First-principles data

BeSiAsP (space group Cc), (22-3) slab
functional: r2SCAN
surface energy: 1.14 J/m2

Ag2CaGe2 (space group I4/mmm), (103) slab
functional: PBEsol
surface energy: 0.89 J/m2

YCrB2O6 (space group R-3), (01-12) slab
functional: r2SCAN
surface energy: 1.19 J/m2

Zr3SiC (space group Cmcm), (011) surface
functional: r2SCAN
surface energy: 1.97 J/m2

TaLaNaKO5 (space group P4/nmm), (112) slab
functional: r2SCAN
surface energy: 0.72 J/m2

orthorhombic ZnSnN2 (space group Pna21), (320) surface
functional: r2SCAN
remark: may be polar
surface energy: 1.69 J/m2

WTa8 (space group I4/mmm), (301) slab
functional: r²SCAN+rVV10
surface energy: 2.96 J/m2

InTi3C4 (space group Pm-3m), (211) slab
functional: r2SCAN
surface energy: 0.88 J/m2

Na4SnO3 (space group Cc), (15-1) surface
functional: r2SCAN
surface energy: 0.59 J/m2

ordered Mg0.75Cd0.25S (space group P-43m), (331) slab
functional: r²SCAN+rVV10
surface energy: 0.90 J/m2

SnHf3O8 (space group P-1), (010) slab
functional: r2SCAN
surface energy: 1.51 J/m2

BaAl(BO3)F2 (space group P-62c), (0001) surface
functional: r2SCAN
surface energy: 0.66 J/m2

PtBiTe (space group P2_13), (110) slab
functional: r²SCAN+rVV10
surface energy: 0.81 J/m2

Nb5Ge3C (space group P6_3/mcm), (21-32) slab
functional: r2SCAN
surface energy: 2.17 J/m2

ZnGeAsP (space group I2_12_12_1), (110) slab
functional: r2SCAN
surface energy: 0.79 J/m2

Co2Fe (space group I4/mmm), (103) slab
functional: r2SCAN
surface energy: 2.60 J/m2

RuSrSi2 (space group Cmcm), (131) slab
functional: r2SCAN
remark: perhaps lowered by a distortion
surface energy: 1.03 J/m2

Ca3SiN3 (space group R-3), (3-2-12) surface
functional: r2SCAN
surface energy: 0.93 J/m2

SnPtSr (space group Pnma), (201) slab
functional: r²SCAN+rVV10
surface energy: 1.05 J/m2

SmMoO4F (space group P21/c), (10-2) surface
functional: r2SCAN
surface energy: 0.44 J/m2

AlTiHf (space group P6_3/mmc), (10-12) slab
functional: PBEsol
surface energy: 1.98 J/m2

HfN (space group P6_3/mmc), (20-21) slab
functional: r2SCAN
surface energy: 2.22 J/m2

In4Y3Ca (space group R-3m), (11-23) slab
functional: r²SCAN+rVV10
remark: perhaps lowered by a distortion
surface energy: 1.10 J/m2

ScTi9N10 (space group P-1), (103) surface
functional: r2SCAN
surface energy: 1.48 J/m2

DyFe4Be (space group P6/mmm), (21-30) surface
functional: r2SCAN
surface energy: 2.06 J/m2

CoCaSrN2 (space group C2/m), (31-2) slab
functional: r2SCAN
surface energy: 0.87 J/m2

Sr2In2SeS4 (space group P-3m1), (0001) surface
functional: r²SCAN+rVV10
surface energy: 0.16 J/m2

TaGe (space group P2_13), (201) slab
functional: r2SCAN
surface energy: 2.06 J/m2

TlMn2Se4 (space group P2/m), (112) surface
functional: r2SCAN
surface energy: 0.23 J/m2

Fe3Ni (space group Cmmm), (113) surface
functional: r2SCAN
surface energy: 2.51 J/m2

V3YO9 (space group P2_1/m), (10-1) slab
functional: r2SCAN
surface energy: 0.51 J/m2

Ag3Hf (space group Pmmn), (021) slab
functional: r2SCAN
surface energy: 1.28 J/m2